DFT results

r²SCAN predicts that tetragonal SrNi4P3 in P4/mmm has an unscreened Drude ħω_p of 4.64 eV, a lowest bare plasma energy over all polarisations of 1.96 eV, a lowest volume plasmon energy E_p of 17.11 eV, a −ε_1/ε_2 at 633 nm of 0.72, a fraction of incident sunlight absorbed by an opaque specimen of 39 % and a T_lum (film thickness 10 nm) of 46 %.
r²SCAN predicts that orthorhombic LaNiAl in Pnma has an unscreened Drude ħω_p of 2.20 eV, a lowest bare plasma energy over all polarisations of 1.67 eV, a lowest volume plasmon energy E_p of 13.21 eV, a −ε_1/ε_2 at 633 nm of 0.04, a fraction of incident sunlight absorbed by an opaque specimen of 41 % and a T_lum (film thickness 10 nm) of 21 %.
r²SCAN gives orthorhombic Zr2Be2Zn in Cmmm an unscreened Drude ħω_p of 3.84 eV, a lowest bare plasma energy over all polarisations of 3.72 eV, a lowest volume plasmon energy E_p of 16.36 eV, a −ε_1/ε_2 at 633 nm of 0.13, a fraction of incident sunlight absorbed by an opaque specimen of 45 % and a T_lum (film thickness 10 nm) of 26 %.
r²SCAN gives monoclinic PtAuSb4 in P2_1/c an unscreened Drude ħω_p of 4.05 eV, a lowest bare plasma energy over all polarisations of 3.95 eV, a lowest volume plasmon energy E_p of 16.01 eV, a fraction of incident sunlight absorbed by an opaque specimen of 42 %, a T_lum (film thickness 10 nm) of 13 % and a bandwidth of hyperbolic dispersion of 0.00 eV.
r²SCAN+rVV10 gives tetragonal BaAgSe2 in P4/mmm an unscreened Drude ħω_p of 3.98 eV, a lowest bare plasma energy over all polarisations of 0.44 eV, a lowest volume plasmon energy E_p of 2.39 eV, an interband absorption edge of 0.43 eV, an extent of the optically clear region above the plasmon energy of 0.00 eV and a −ε_1/ε_2 at 633 nm of 0.64.
r²SCAN gives monoclinic HfNb2Al in P2_1/m an unscreened Drude ħω_p of 4.36 eV, a lowest bare plasma energy over all polarisations of 2.71 eV, a lowest volume plasmon energy E_p of 19.03 eV, a −ε_1/ε_2 at 633 nm of 0.17, a fraction of incident sunlight absorbed by an opaque specimen of 38 % and a T_lum (film thickness 10 nm) of 21 %.
r²SCAN gives tetragonal Ba2AuGa3Ge4 in P-4m2 an unscreened Drude ħω_p of 4.70 eV, a lowest bare plasma energy over all polarisations of 1.54 eV, a lowest volume plasmon energy E_p of 12.26 eV, a fraction of incident sunlight absorbed by an opaque specimen of 40 %, a T_lum (film thickness 10 nm) of 20 % and a bandwidth of hyperbolic dispersion of 0.35 eV.
r²SCAN gives hexagonal Dy2Ni12P7 in P-6 an unscreened Drude ħω_p of 1.92 eV, a lowest bare plasma energy over all polarisations of 1.22 eV, a lowest volume plasmon energy E_p of 19.85 eV, a −ε_1/ε_2 at 633 nm of 0.00, a fraction of incident sunlight absorbed by an opaque specimen of 46 % and a T_lum (film thickness 10 nm) of 33 %.